formula & symmetry & case & method & μ(Zr) [μ_B] & defect relaxation volume [Å^3] & shortest zirconium-titanium distance [Å] & shortest zirconium-silicon distance [Å] \\
\hline
titanium silicide (Ti₅Si₃) & P6₃/mcm & zirconium atom occupying a silicon lattice site & r²SCAN & 0.04 & 10.9 & 2.66 & 2.86 \\